First-principles data

formula & system & functional & remark & stable charge with the Fermi level at the VBM of monolayer MoS2 [e] & stable charge with the Fermi level at the CBM of monolayer MoS2 [e] \\
\hline
O vacancy near the interface of an amorphous SiO$_{2}$ layer on a MoS$_{2}$ monolayer & d = 7.5 Å from interface 1 into a-SiO$_{2}$, local coordination 2 × Si & TASK & one site in one model; shallow levels aren't counted; includes a wider rearrangement of the stack & 2 & 0.00 \\